DFT results

C14 ZrOs2 by r2SCAN -> DOS at the Fermi level (SOC included) 0.85 per eV per atom, cohesive energy with SOC 7.51 eV/atom